{"formula": "β-silicon nitride", "case": "(Hf_Si + C_Si) complex, spin state with total moment 1 μB for defect charge -1 and 0 μB for defect charge -2", "xc": "r2SCAN meta-GGA", "remark": "it has rearranged away from the named sites; one vibration describes it poorly; such values missed their lab check", "ħω_eff, charge state q = -1, along the -1/-2 configuration coordinate [meV]": 70, "S (q = -2, from the q = -1 geometry)": 29, "ħω_eff, charge state q = -2, along the -1/-2 configuration coordinate [meV]": 53}
{"formula": "rutile TiO2", "sg": "P42/mnm", "case": "Ni on Ti's site, net spin 1 μB at charge +1 and 0 μB at charge 0", "xc": "HISS", "remark": "one charge is never the lowest (negative U); the spin is unsure; the same atoms are lower as another defect; a lower electronic state was found; depends on the cell's size; such values missed their lab check", "ħω_eff, charge state q = +1, along the +1/0 configuration coordinate [meV]": 34, "reorganization energy in charge state 0, from the optimized geometry of charge state +1 [eV]": 1.17, "S (q = 0, from the q = +1 geometry)": 30, "ħω_eff, charge state q = 0, along the +1/0 configuration coordinate [meV]": 34, "free-to-bound emission linewidth at 0 K (electron capture in charge state +1) [eV]": 0.51}
{"formula": "ordered Hf₀.₅Zr₀.₅O₂", "sg": "Pc", "case": "(V_O + La_Zr) complex, on the O sublattice with 1 Hf and 2 Zr neighbours, average bond length 2.11 Å, total magnetization 1 μB for q = +2 and 0 μB for q = +1", "xc": "HISS", "remark": "such values missed their lab check", "ħω_eff, charge state q = +2, along the +2/+1 configuration coordinate [meV]": 29, "reorganization energy in charge state +1, from the optimized geometry of charge state +2 [eV]": 1.48, "S (q = +1, from the q = +2 geometry)": 43, "ħω_eff, charge state q = +1, along the +2/+1 configuration coordinate [meV]": 31, "free-to-bound emission linewidth at 0 K (electron capture in charge state +2) [eV]": 0.58}